N DB with two Si back bonds near the Si3N4/Al0.25Ga0.75N interfaces on the polar faces, 2.8 Å deep in a-Si3N4 beyond interface no. 1 (metal-polar Al0.25Ga0.75N(0001)) | HSE06 (remark: one site in one model; the glass itself may hold the carrier; this method missed its lab check) | energy of the +1/0 transition level relative to the valence-band edge of Al0.25Ga0.75N: 0.69 eV
gallium on the silicon site near the interface of SiO2 on polar-face Al0.25Ga0.75N, 2.3 Å into a-SiO2 from interface 1, where SiO2 meets the metal-polar (0001) face of Al0.25Ga0.75N, site with 4 bonds to O | TASK (remark: one site in one model; one charge is only metastable; includes a wider rearrangement of the stack; involves a charge at which the stack's own anions bond to each other; not converged with the cell's size; the same calculation in HSE06 missed its lab check) | energy of the +1/0 transition level relative to the valence-band edge of Al0.25Ga0.75N: -0.30 eV
an N vacancy with added F near the interface of Al2O3 on Al0.25Ga0.75N(0001), 4.0 Å into the Al0.25Ga0.75N from interface 1, the Ga face, (0001), of Al0.25Ga0.75N against Al2O3 | r2SCAN (remark: one site in one model; a metastable level in HSE06; the same calculation in HSE06 missed its lab check) | energy of the +2/+1 transition level relative to the valence-band edge of Al0.25Ga0.75N: 2.16 eV | energy of the +1/0 transition level relative to the valence-band edge of Al0.25Ga0.75N: 1.66 eV